Computed values

In₃Pd₂Ni [P3m1, No. 156]
functional: BLYP
remark: doubtful: it includes the strain energy of another functional's geometry
E_f: 0.08 eV per atom